Q: What does hybrid DFT (HSE06) give for BaSrHfPbO6 in Pmm2?
A: The calculated minimum vertical band gap is 2.975 eV.

Q: What does DFT (PBE) give for Na2TaNbO6 in R3 (-0.5% uniaxial strain along [0001])?
A: The calculated minimum vertical band gap is 2.704 eV.